Calculated properties

SevenNet-l3i5 (machine-learned potential) predicts that the (11-20) surface of Zr2O (P-3m1) (8.2 Å film) has a γ_surf of 0.85 J/m2.

GGA-PBEsol predicts that vanadium incorporated on the Cr sublattice in monoclinic potassium dichromate (K₂Cr₂O₇) (C2/c, #15) (1 in every 8 substituted) has a substitutional energy of 0.27 eV.

r²SCAN predicts that the (11-20) surface of PtCu2 (P-3m1) (6.7 Å film) has a γ_surf of 1.93 J/m2.

GGA-PBEsol gives cubic Zr₃Al₂O (P4₁32, #213) a V/N of 16.3 A^3/atom.

r²SCAN gives the (110) surface of Y2RuCo (Fm-3m) (9.4 Å film) a magnetic moment of 0.40 μB per atom.

PET-OMAD-S (machine-learned potential) gives orthorhombic Ca₂AgN (Cmcm, #63) a V/N of 19.6 A^3/atom.

Stillinger-Weber (force field) predicts that orthorhombic Cd₂Hg₄Zn₆Te₉Se₃ (Fmm2, #42) has a transverse sound velocity v_t of the polycrystalline aggregate of 1.745 km/s and a Debye temperature (elastic) of 188.6 K.

HSE gives Fe12Ir2AlSn (P2/m) a ΔE_f of -0.16 eV per atom.

r²SCAN predicts that a neutral Cu interstitial in MgNi2AsO6 (R3) (40-atom cell, from the pure elements) (remark: doubtful) has a defect formation enthalpy ΔH_f of 1.51 eV.

r²SCAN predicts that the (112̄0) face of rhombohedral VSnO₂ (R3̄m, #166) (d_slab = 9.1 Å) has a workfunction of 3.91 eV.

LDA+U gives the neutral Li interstitial (Liᵢ) in rhombohedral Y₆UO₁₂ (R3̄, #148) (38-atom host supercell) (remark: doubtful) a calculated maximum gap around the Fermi energy of 2.101 eV.

r²SCAN predicts that orthorhombic Nb₉Ni₂Pt₁₆ (Immm, #71) (dopants close together) has a density of states within about 0.4 eV of the Fermi energy of 0.560 states/eV per atom and a defect–defect interaction energy (negative if attractive) of 0.120 eV.

HSE predicts that the neutral H interstitial (Hᵢ) in body-centered tetragonal niobium dioxide (I4₁/a, #88) (48-atom simulation cell, O-rich chemical potentials) (remark: doubtful: it includes the strain energy of another functional's geometry) has a defect formation enthalpy ΔH_f of 1.24 eV.

HSE predicts that the (001) face of monoclinic silver tellurite (Ag₂TeO₃) (P2₁/c, #14) (d_slab = 10.8 Å) has a calculated band gap E_g of 2.91 eV.

GGA-PBEsol gives ZrTa4C5 (I4/mmm) a V/N of 11.2 A^3/atom.

GGA-PBEsol predicts that Li incorporated on the Cu sublattice (LiCu) in monoclinic MgPd₂Cu (C2/m, #12) (1 in every 8 substituted) has a ΔV/V (per-atom volumes) of -0.055 %.

PBEsol+DMFT gives Nb incorporated on the Sn sublattice (NbSn) in ordered chalcopyrite zinc tin phosphide (1 in every 8 substituted) a largest lasting magnetic moment of any d shell in the paramagnetic regime of 0.890 μ_B and a largest instantaneous d-shell magnetic moment of 1.819 μ_B.

GGA-PBEsol predicts that tetragonal ordered SrCaSi₀.₇₅Ge₀.₂₅ (I4mm, #107) has a transverse sound velocity v_t of the polycrystalline aggregate of 2.580 km/s and a Debye temperature (elastic) of 273.6 K.

OFR2 predicts that tetragonal La₄Sn₂O (I4/mmm, #139) has a density of states within about 0.2 eV of the Fermi energy of 1.178 states/eV per atom.

r²SCAN gives the (110) face of tetragonal TaVW₄ (P4/mmm, #123) (d_slab = 8.9 Å) a γ_surf of 3.28 J/m2.

r²SCAN predicts that Cl incorporated on the P sublattice (ClP) in cubic Pa₃P₄ (I4̄3d, #220) (1 in every 16 substituted) has a length of lattice vector a of 8.299 angstrom, a mean dopant–neighbour distance over the 9 closest atoms of 3.013 angstrom and a ΔV/V (per-atom volumes) of 0.247 %.

r²SCAN gives a neutral Sc vacancy (site 1 of 2) in Sc3TiN4 (Cmmm) (32-atom cell) an average outward breathing displacement of the defect's nearest neighbours of 0.146 angstrom and a greatest distance moved by any host atom of 0.147 angstrom.

PET-OMat-S (machine-learned potential) predicts that La4CSe3 (P2/c) has a V/N of 26.8 A^3/atom.

GGA-PBEsol predicts that Zn incorporated on the As sublattice (ZnAs) (site 2 of 3) in orthorhombic La₂AgCu₃As₄ (C222, #21) (1 in every 12 substituted) has a substitutional energy of 0.34 eV.

MACE-MPA-0 (machine-learned potential) predicts that Si incorporated on the Sb sublattice (SiSb) in tetragonal ordered LaNi₂Sb₀.₅As₁.₅ (P4̄m2, #115) (1 in every 4 substituted) has a substitutional energy of -0.66 eV.

r2SCAN+D3(BJ)-ATM predicts that the neutral Nb vacancy (VNb) (site 3 of 4) in rhombohedral Nb₄MoS₁₀ (R3m, #160) (45-atom supercell, referenced to the pure elements) has a defect formation enthalpy ΔH_f of 5.66 eV.

r²SCAN gives the (101̄0) face of hexagonal Mg₃Y₃AgZn₂ (P6̄2m, #189) (d_slab = 12.9 Å) an average nearest-neighbor distance of 2.879 angstrom, a slab thickness between the outermost nuclei of 11.57 angstrom and a shortest interatomic distance d_min of 2.783 angstrom.

GGA-PBEsol predicts that the (112̄0) face of hexagonal ordered V₂In₀.₅Al₀.₅C (P6̄m2, #187) (d_slab = 5.9 Å) has a density of states within about 0.2 eV of the Fermi energy of 0.661 states/eV per atom.

LDA+U predicts that the (001) surface of WV2O6 (P42/mnm) (17.2 Å film) has a density of states within about 0.2 eV of the Fermi energy of 0.189 states/eV per atom and a largest atomic spin magnetic moment of 1.715 μ_B.

r²SCAN predicts that the (112̄0) face of trigonal SrVZnF₆ (P312, #149) (d_slab = 8.1 Å) has a largest atomic spin magnetic moment of 2.425 μ_B.

rVV10 predicts that Hf incorporated on the La sublattice (HfLa) (next to 3 Pt) in tetragonal La₈IrPt₅ (I4̄, #82) (12.5% Hf-doped) has a density of states within about 0.4 eV of the Fermi energy of 0.816 states/eV per atom.

vdW-DF-cx predicts that the neutral Y vacancy (VY) (16-fold site) in triclinic Y₄Ni₂InSn₄ (P1̄, #2) (33-atom supercell, referenced to the pure elements) (remark: doubtful: it includes the strain energy of another functional's geometry) has a defect formation enthalpy ΔH_f of 3.42 eV.